First-principles data

PBE0-D3(BJ)/SMD//B3LYP-D4 with 12 explicit outer waters predicts that the aqueous half-reaction [Pd(OH)3(H2O)3]⁺ + 2 H⁺ + 2 e⁻ ⇌ [Pd(OH)(H2O)3]⁺ + 2 H2O (remark: the method's mean absolute error on like measurements is 0.19 V) has a standard reduction potential vs SHE of 1.56 V. ωB97M-V/C-PCM//B3LYP-D4 with no outer waters and a literature proton hydration energy predicts that the aqueous half-reaction [Sn(C2O4)(OH)2(H2O)2] + 2 e⁻ ⇌ [Sn(C2O4)(OH)2]²⁻ + 2 H2O (ligand, in any protonation state: oxalate) (remark: the same calculation in ωB97M-V/SMD missed its lab check) has a standard reduction potential vs SHE of -0.08 V. LC-ωPBE-D3(BJ)/SMD//B3LYP-D4 with no outer waters and a literature proton hydration energy gives the aqueous half-reaction [VO(H2O)5]²⁺ + e⁻ ⇌ [V(OH)2(H2O)4]⁺ (remark: the same calculation in ωB97M-V/SMD missed its lab check; the method's mean absolute error on like measurements is 0.44 V) a standard reduction potential vs SHE of 0.49 V. LC-ωPBE-D3(BJ)/SMD//B3LYP-D4 with no outer waters and a literature proton hydration energy predicts that the aqueous half-reaction [Fe(C5H7O2)(H2O)4]²⁺ + e⁻ ⇌ [Fe(C5H7O2)(H2O)4]⁺ (ligand, in any protonation state: acetylacetonate) (remark: the same calculation in ωB97M-V/SMD missed its lab check; the method's mean absolute error on like measurements is 0.44 V) has a standard reduction potential vs SHE of 1.23 V. PBE0-D3(BJ)/SMD//B3LYP-D4 with 12 explicit outer waters predicts that the aqueous half-reaction [Ce(C3H3O4)(OH)(H2O)6]²⁺ + H2O + e⁻ ⇌ [Ce(C3H2O4)(H2O)8]⁺ (ligand, in any protonation state: malonate) (remark: the method's mean absolute error on like measurements is 0.19 V) has a standard reduction potential vs SHE of 1.71 V. LC-ωPBE-D3(BJ)/SMD//B3LYP-D4 with no outer waters predicts that the aqueous half-reaction [Co(OH)2(H2O)4]⁺ + H⁺ + e⁻ ⇌ [Co(OH)(H2O)5]⁺ (remark: the same calculation in ωB97M-V/SMD missed its lab check; the method's mean absolute error on like measurements is 0.44 V) has a standard reduction potential vs SHE of 1.91 V. r2SCAN-D4/SMD//B3LYP-D4 with 12 explicit outer waters predicts that the aqueous half-reaction [Ru(H2PO4)(H2O)5]²⁺ + e⁻ ⇌ [Ru(H2PO4)(H2O)5]⁺ (ligand, in any protonation state: phosphate) (remark: the method's mean absolute error on like measurements is 0.30 V) has a standard reduction potential vs SHE of -0.46 V. ωB97M-V/SMD//B3LYP-D4 with no outer waters and a literature proton hydration energy gives the aqueous half-reaction [RuF3(H2O)3] + e⁻ ⇌ [RuF3(H2O)3]⁻ (remark: this method missed its lab check; the method's mean absolute error on like measurements is 0.49 V) a standard reduction potential vs SHE of -0.60 V. ωB97M-V/SMD//B3LYP-D4 with 12 explicit outer waters predicts that the aqueous half-reaction [MoO(OH)4]⁻ + H2O + H⁺ + e⁻ ⇌ [Mo(OH)5(H2O)]⁻ (remark: the method's mean absolute error on like measurements is 0.19 V) has a standard reduction potential vs SHE of -0.38 V. PBE0-D3(BJ)/SMD//B3LYP-D4 with no outer waters gives the aqueous half-reaction [Ru(OH)(H2O)5]²⁺ + H⁺ + e⁻ ⇌ [Ru(H2O)6]²⁺ (remark: the same calculation in ωB97M-V/SMD missed its lab check; the method's mean absolute error on like measurements is 0.38 V) a standard reduction potential vs SHE of 0.47 V. ωB97M-V/C-PCM//B3LYP-D4 with no outer waters and a literature proton hydration energy predicts that the aqueous half-reaction [Cu(C2H4NO2)(H2O)4]⁺ + e⁻ ⇌ [Cu(C2H4NO2)(H2O)] + 3 H2O (ligand, in any protonation state: glycinate) (remark: the same calculation in ωB97M-V/SMD missed its lab check) has a standard reduction potential vs SHE of 0.33 V. ωB97M-V/SMD//B3LYP-D4 with no outer waters predicts that the aqueous half-reaction [Cu(OH)2(H2O)3] + H⁺ + e⁻ ⇌ [Cu(OH)(H2O)] + 3 H2O (remark: this method missed its lab check; the method's mean absolute error on like measurements is 0.49 V) has a standard reduction potential vs SHE of 1.02 V.